{"compound": "C₁₁H₁₃BrN₂O", "space_group": "P2₁, #4", "method": "r2SCAN+rVV10", "formation energy [eV per atom]": -0.1}
{"compound": "Ba2RhSb", "space_group": "Amm2", "method": "r2SCAN+rVV10", "formation energy [eV per atom]": -0.7}
{"compound": "ordered VW₂.₅Mo₀.₅", "space_group": "Pbam, #55", "method": "r2SCAN meta-GGA", "formation energy [eV per atom]": -0.1}
{"compound": "Li₂LaBiSe₄ (lithium lanthanum bismuth selenide)", "space_group": "P2/m, #10", "method": "r2SCAN+rVV10", "formation energy [eV per atom]": -1.4}
{"compound": "InPuCl₄ (indium plutonium chloride)", "space_group": "C2/c, #15", "method": "r2SCAN+U", "formation energy [eV per atom]": -1.9}
{"compound": "Sc₃AlC₃ (scandium aluminum carbide)", "space_group": "Pmma, #51", "method": "r2SCAN meta-GGA", "formation energy [eV per atom]": -0.6}
{"compound": "Ta₂NbTe₆ (tantalum niobium telluride)", "space_group": "C2/m, #12", "method": "r2SCAN+rVV10", "formation energy [eV per atom]": -0.5}
{"compound": "La3Ni3Ge2", "space_group": "Cmcm", "method": "r2SCAN meta-GGA", "formation energy [eV per atom]": -0.6}
{"compound": "Sr2Ni3Ge2", "space_group": "Pmma", "method": "r2SCAN meta-GGA", "formation energy [eV per atom]": -0.4}
{"compound": "LaRu2IrB2", "space_group": "Cmmm", "method": "r2SCAN meta-GGA", "formation energy [eV per atom]": -0.6}
{"compound": "KAcCoO₄ (potassium actinium cobalt oxide)", "space_group": "P2₁/m, #11", "method": "r2SCAN+U", "formation energy [eV per atom]": -2.1}
{"compound": "UCo₄Sn intermetallic", "space_group": "F4̄3m, #216", "method": "r2SCAN meta-GGA", "formation energy [eV per atom]": 0.0}